{"compound": "diamond cubic silicon", "method": "HSEsol", "TO phonon frequency at Γ [cm^-1]": 532, "ω_LO(q → 0) [cm^-1]": 532, "expt.": "zone-centre TO phonon 520 cm⁻¹ (bulk, zero pressure, Raman), zone-centre LO phonon 520.7 cm⁻¹ (diamond, 298 K, unstrained, Raman)"}
{"compound": "NaCl-type rubidium bromide", "method": "PET-OMat, harmonic, on a structure that the potential relaxed and DFT didn't", "TO phonon frequency at Γ [cm^-1]": 75.7, "expt.": "zone-centre TO phonon 88 cm⁻¹ (infrared reflectivity oscillator fit)"}
{"compound": "cubic zinc sulphide", "method": "DFT (r2SCAN)", "TO phonon frequency at Γ [cm^-1]": 273, "expt.": "zone-centre TO phonon 271 cm⁻¹ (zincblende, 300 K)"}
{"compound": "ZrS₃ (zirconium trisulfide)", "space_group": "P2₁/m", "method": "RPBE", "remark": "the highest polar mode's", "TO phonon frequency at Γ [cm^-1]": 524}
{"compound": "AlN", "space_group": "F-43m", "method": "MS2", "TO phonon frequency at Γ [cm^-1]": 665, "expt.": "zone-centre TO phonon 655 cm⁻¹ (zincblende)"}
{"compound": "bismuthinite (Bi2S3)", "space_group": "Pnma", "method": "r2SCAN0", "remark": "the highest polar mode's", "TO phonon frequency at Γ [cm^-1]": 325}
{"compound": "C", "space_group": "Fd-3m", "method": "BLYP", "TO phonon frequency at Γ [cm^-1]": 1261, "ω_LO(q → 0) [cm^-1]": 1261, "expt.": "zone-centre TO phonon 1332 cm⁻¹ (diamond, 12C isotope, Raman), zone-centre LO phonon 1332 cm⁻¹ (diamond)"}
{"compound": "rock-salt RbF", "space_group": "Fm-3m", "method": "PBE+D3", "TO phonon frequency at Γ [cm^-1]": 146, "expt.": "zone-centre TO phonon 154 cm⁻¹ (table mostly at 300 K)"}